* TlAuSe in #74: r2SCAN+rVV10 band centre from the Fermi level (filled shells, Se 4p) -2.63 eV
* Sm2Cu3As3 in #62: r²SCAN band centre from the Fermi level (filled shells, As 4p) -3.47 eV
* Y6Ge3TeS2 in #12: r2SCAN+rVV10 band centre from the Fermi level (filled shells, Te 5s) -12.11 eV, electrons per atom (filled shells, Te 5p) 4.5, band centre from the Fermi level (filled shells, Te 5p) -3.75 eV, electrons per atom (filled shells, S 3p) 4.8, band centre from the Fermi level (filled shells, S 3p) -4.26 eV
* AuIn2Te in Pmn21: r2SCAN+rVV10 band centre from the Fermi level (filled shells, Te 5s) -11.62 eV, electrons per atom (filled shells, Te 5p) 4.3, band centre from the Fermi level (filled shells, Te 5p) -3.28 eV
* Y4GaPS2 in P2/m: r²SCAN band centre from the Fermi level (filled shells, P 3p) -2.96 eV, electrons per atom (filled shells, S 3p) 4.7, band centre from the Fermi level (filled shells, S 3p) -4.76 eV
* Sr2In3Bi3 in #47: r2SCAN+rVV10 band centre from the Fermi level (filled shells, Bi 6p) -2.39 eV
* InSnSe in #164: r2SCAN+rVV10 band centre from the Fermi level (filled shells, Sn 5p) -3.09 eV, electrons per atom (filled shells, Se 4p) 4.5, band centre from the Fermi level (filled shells, Se 4p) -3.63 eV
* CuGeSe3 in C2/m: r2SCAN+rVV10 band centre from the Fermi level (filled shells, Se 4p) -3.21 eV
* Mn2PuSe4 in #63: r²SCAN band centre from the Fermi level (filled shells, Se 4p) -3.05 eV
* ordered SnTe0.5Se0.25S0.25 in #10: r2SCAN+rVV10 band centre from the Fermi level (filled shells, Te 5p) -3.41 eV, electrons per atom (filled shells, Se 4p) 4.5, band centre from the Fermi level (filled shells, Se 4p) -3.87 eV, electrons per atom (filled shells, S 3p) 4.6, band centre from the Fermi level (filled shells, S 3p) -3.87 eV
* Ag6BiBr12 in R-3: r2SCAN+rVV10 band centre from the Fermi level (filled shells, Br 4p) -2.49 eV
* ScFe2BC in #63: r²SCAN band centre from the Fermi level (filled shells, C 2p) -3.81 eV
* Y3SbTe2 in #71: r2SCAN+rVV10 band centre from the Fermi level (filled shells, Te 5s) -12.88 eV, electrons per atom (filled shells, Te 5p) 4.5, band centre from the Fermi level (filled shells, Te 5p) -4.58 eV
* Cu3GaCr8Se16 in #160: r²SCAN band centre from the Fermi level (filled shells, Cr 3d) -2.21 eV, electrons per atom (filled shells, Se 4p) 4.6, band centre from the Fermi level (filled shells, Se 4p) -3.13 eV
* Na3Sr2YbBiAs2 in Amm2: r2SCAN+rVV10 band centre from the Fermi level (filled shells, Bi 6p) -2.65 eV, electrons per atom (filled shells, As 4s) 1.7, band centre from the Fermi level (filled shells, As 4s) -10.73 eV, electrons per atom (filled shells, As 4p) 4.6, band centre from the Fermi level (filled shells, As 4p) -2.64 eV
* La4SbTe2S in #10: r2SCAN+rVV10 band centre from the Fermi level (filled shells, S 3p) -4.63 eV
* Sc4AuC2Sb in #187: r²SCAN band centre from the Fermi level (filled shells, Sb 5s) -9.67 eV, electrons per atom (filled shells, Sb 5p) 3.6, band centre from the Fermi level (filled shells, Sb 5p) -3.16 eV
* LiNiUSe3 in #11: r²SCAN band centre from the Fermi level (filled shells, Se 4p) -3.12 eV
* Y6C2PSe3 in C2/m: r²SCAN band centre from the Fermi level (filled shells, Se 4p) -4.21 eV
* PtSn2Bi2Se2 in #12: r2SCAN+rVV10 band centre from the Fermi level (filled shells, Bi 6s) -10.85 eV, electrons per atom (filled shells, Bi 6p) 2.8, band centre from the Fermi level (filled shells, Bi 6p) -3.18 eV, electrons per atom (filled shells, Se 4p) 4.4, band centre from the Fermi level (filled shells, Se 4p) -3.12 eV
* BaGa2Sb2 in #166: r2SCAN+rVV10 band centre from the Fermi level (filled shells, Sb 5s) -9.75 eV, electrons per atom (filled shells, Sb 5p) 3.9, band centre from the Fermi level (filled shells, Sb 5p) -2.91 eV
* ordered Y3CTe1.5Se0.5 in #12: r²SCAN band centre from the Fermi level (filled shells, Te 5p) -3.61 eV, electrons per atom (filled shells, Se 4p) 4.6, band centre from the Fermi level (filled shells, Se 4p) -4.79 eV
* GeAs in #166: r2SCAN+rVV10 band centre from the Fermi level (filled shells, As 4p) -3.61 eV
* HfZr3As4 in P3m1: r²SCAN band centre from the Fermi level (filled shells, As 4p) -3.91 eV